CdIn2SnAs3P (space group P1) by PET-OMAD-S (machine-learned potential) → polycrystalline shear wave velocity 2.180 km/s, Debye temperature ΘD from the average sound velocity 240.4 K
Ta-Rh compound TaRh (space group P21/m, No. 11) by HSE06 → polycrystalline shear wave velocity 2.393 km/s, Debye temperature ΘD from the average sound velocity 319.6 K
ordered Cd0.25Zn0.75S0.75Se0.25 (space group Cm, No. 8) by PBEsol → polycrystalline shear wave velocity 2.370 km/s, Debye temperature ΘD from the average sound velocity 285.2 K
Ag-Co-Ni-Al compound Ag2CoNiAl4 (space group P4mm, No. 99), at the lattice parameters of Ru2CoNiAl4 by r2SCAN → polycrystalline shear wave velocity 3.488 km/s, Debye temperature ΘD from the average sound velocity 501.6 K
barium strontium mercury germanide (BaSrHgGe) (space group P-43m, No. 215) by SevenNet-l3i5 (machine-learned potential) → polycrystalline shear wave velocity 1.361 km/s, Debye temperature ΘD from the average sound velocity 140.9 K
AgCu2AsSe4 (space group P-42m, No. 111) by PBEsol (remark: doubtful) → polycrystalline shear wave velocity 1.532 km/s
ordered Cr3Sn0.5Si0.5 (space group P-3, No. 147) by PET-OMat-S (machine-learned potential) → polycrystalline shear wave velocity 3.776 km/s, Debye temperature ΘD from the average sound velocity 537.5 K
InAl2P3 (space group Imm2) by PBEsol → polycrystalline shear wave velocity 3.515 km/s, Debye temperature ΘD from the average sound velocity 416.6 K
Ba4TeSI2 (space group Imma, No. 74) by MACE-MPA-0 (machine-learned potential) → polycrystalline shear wave velocity 1.634 km/s, Debye temperature ΘD from the average sound velocity 157.4 K
Au-Cu-Sn-Bi compound Au2Cu2SnBi (space group Cmmm, No. 65) by PET-OMat-S (machine-learned potential) → polycrystalline shear wave velocity 1.396 km/s, Debye temperature ΘD from the average sound velocity 173.8 K
PbSi4C5 (space group Cm, No. 8) by GFN1-xTB (tight binding) → polycrystalline shear wave velocity 4.758 km/s, Debye temperature ΘD from the average sound velocity 682.2 K
gadolinium palladium germanide (GdPdGe) (space group P-62m, No. 189) by r2SCAN → polycrystalline shear wave velocity 2.258 km/s, Debye temperature ΘD from the average sound velocity 278.0 K
calcium sulfide (CaS2) (space group Pa-3, No. 205) by rev-vdW-DF2 → polycrystalline shear wave velocity 2.620 km/s, Debye temperature ΘD from the average sound velocity 303.8 K
Cu2CdSnSe3Te (space group Aem2, No. 39) by PET-OMAD-S (machine-learned potential) → polycrystalline shear wave velocity 1.777 km/s, Debye temperature ΘD from the average sound velocity 202.7 K
Mg10N4SeS3 (space group P1) by PBEsol → polycrystalline shear wave velocity 3.869 km/s, Debye temperature ΘD from the average sound velocity 519.9 K
chromium vanadium hafnium nitride (CrVHfN3) (space group P3m1, No. 156) by PBEsol → polycrystalline shear wave velocity 4.104 km/s, Debye temperature ΘD from the average sound velocity 641.7 K
scandium indium selenide (ScInSe3) (space group P21/m, No. 11) by PBEsol → polycrystalline shear wave velocity 1.597 km/s, Debye temperature ΘD from the average sound velocity 183.9 K
Mn-Pt-Zn compound MnPt4Zn (space group P4/mmm, No. 123) by HSE06 (remark: not the ground state) → polycrystalline shear wave velocity 2.155 km/s, Debye temperature ΘD from the average sound velocity 292.7 K
tantalum vanadium cobalt germanide (TaV3Co4Ge4) (space group Cm, No. 8) by MACE-MPA-0 (machine-learned potential) → polycrystalline shear wave velocity 2.760 km/s, Debye temperature ΘD from the average sound velocity 389.7 K
MnFe2Pt9 (space group P4/mmm) by PBEsol (remark: not the ground state) → polycrystalline shear wave velocity 2.330 km/s, Debye temperature ΘD from the average sound velocity 319.4 K
Cr-Ir-Ga compound CrIrGa (space group P3m1, No. 156) by r2SCAN → polycrystalline shear wave velocity 2.194 km/s, Debye temperature ΘD from the average sound velocity 304.4 K
ordered YAs0.25P0.5Sb0.25 (space group Imma, No. 74), Imma site ordering, fraction of unlike pairs = 62% by MACE-MPA-0 (machine-learned potential) → polycrystalline shear wave velocity 3.184 km/s, Debye temperature ΘD from the average sound velocity 357.9 K
Li2Tl2SiS6 (space group Cc, No. 9) by PBEsol → polycrystalline shear wave velocity 1.869 km/s, Debye temperature ΘD from the average sound velocity 220.3 K
Nb-Pd-Ga compound Nb6PdGa (space group P-3, No. 147) by MACE-MPA-0 (machine-learned potential) → polycrystalline shear wave velocity 2.752 km/s, Debye temperature ΘD from the average sound velocity 352.8 K
ordered BaZnSe1.5S0.5 (space group P1, No. 1) by PET-OMat-S+D3(BJ) (machine-learned potential) → polycrystalline shear wave velocity 1.768 km/s, Debye temperature ΘD from the average sound velocity 181.1 K
Mg2TaN3 (space group C2/c) by PBEsol → polycrystalline shear wave velocity 3.449 km/s, Debye temperature ΘD from the average sound velocity 498.0 K
Ta-Mo-Co-Pt compound TaMoCo5Pt (space group C2, No. 5) by EAM (force field) → polycrystalline shear wave velocity 1.936 km/s, Debye temperature ΘD from the average sound velocity 278.7 K
Zn6SSe2Te3 (space group Pmm2, No. 25) by r2SCAN → polycrystalline shear wave velocity 2.285 km/s, Debye temperature ΘD from the average sound velocity 259.6 K
lithium gallium tin selenide (LiGaSnSe4) (space group Aem2, No. 39) by PET-OMAD-S (machine-learned potential) → polycrystalline shear wave velocity 1.758 km/s, Debye temperature ΘD from the average sound velocity 197.5 K
Na3BrI2 (space group P1, No. 1), P1 site ordering, fraction of unlike pairs = 50% by MACE-MPA-0 (machine-learned potential) → polycrystalline shear wave velocity 0.681 km/s, Debye temperature ΘD from the average sound velocity 66.23 K
ordered Sc0.2In0.4Ga0.4N (space group Imm2, No. 44) by PBEsol → polycrystalline shear wave velocity 3.197 km/s, Debye temperature ΘD from the average sound velocity 447.9 K
Ca4BiTe2Br (space group Cmme) by PET-OMat-S+D3(BJ) (machine-learned potential) → polycrystalline shear wave velocity 2.202 km/s, Debye temperature ΘD from the average sound velocity 231.6 K